[DFT (PBEsol)] PbSn2Se3 in P-3m1: lowest optical phonon frequency at Γ (imaginary shown as negative) = 42.10 cm-1
[DFT (PBEsol)] HfZrTi2O8 in C222, +2% uniaxial strain along [010]: strain energy = 1.778 meV per atom, stress along the uniaxial loading direction (positive for tension) = 2.424 GPa
[DFT (PBE)] Mg4AuBi2Sb3 in Pm, -1.2% uniaxial strain along [100]: a-axis lattice constant = 7.348 Å, cell length b = 4.779 Å, lattice parameter c = 8.784 Å, volumetric mass density = 5.813 g/cm^3, ⟨dNN⟩ = 2.827 Å, d_min(Au–first shell) = 2.647 Å
[GFN1-xTB (tight binding)] WSe3 in P4/ncc, tetragonal (remark: doubtful: it relaxed to a cell whose proportions differ from the given one's by over 8%): calculated energy band gap = 0.43 eV
[PET-OMat-S+D3(BJ) (machine-learned potential)] ordered Sn0.125Si0.875C in R3m, rhombohedral: lowest optical phonon frequency at Γ (imaginary shown as negative) = 79.55 cm-1
[PBE0] K2BiSbTe4 in C2/m, monoclinic: calculated energy band gap = 1.94 eV
[DFT (PBEsol)] YScO3 in R-3c, rhombohedral: volume = 12.3 Å³ per atom
[MACE-MPA-0 (machine-learned potential)] NaP2BiSe6 in P21, monoclinic, ε_biax = +1% in the (001) plane: strain energy = 0.374 meV per atom, average in-plane normal stress (+ tensile, − compressive) = 0.215 GPa
[DFT (PBE)] InSbPAs in Pmm2, orthorhombic (remark: doubtful): avg. Fermi velocity vF = 9.174 10⁵ m/s
[DFT-LDA] Ba2IrO4 in I4/mmm, tetragonal, uniaxial [100] strain of +1.5%: volume = 14.6 Å³ per atom
[DFT-LDA] LiMoPO5 in Pnma, orthorhombic, ε_biax = +0.5% in the (100) plane: maximum distance from Mo to its first-shell neighbors = 2.103 Å, strain along the (100) plane normal = -0.185 %
[PET-MAD-S 1.6 (machine-learned potential)] Hf2Mo2CN3 in P-6m2, hexagonal: lowest optical phonon frequency at Γ (imaginary shown as negative) = 88.13 cm-1
[DFT (PBE)] Hf3Al3C5 in P63/mmc, hexagonal, at 6 gigapascals: volume = 11.7 Å³ per atom
[MACE-MPA-0 (machine-learned potential)] ordered CdS0.5Se0.5 in P3m1, trigonal: lowest optical phonon frequency at Γ (imaginary shown as negative) = 37.26 cm-1
[optB88-vdW] K3NaS2O8 in P-3m1, -1.2% biaxial strain in the (10-10) plane: strain energy = 1.220 meV per atom, average in-plane normal stress (+ tensile, − compressive) = -1.212 GPa
[PW91] ordered Cd0.5Zn0.5F2, 2D sheet, uniaxial strain of +2.4% parallel to the shortest primitive vector: electron effective mass m* = 0.56 m_0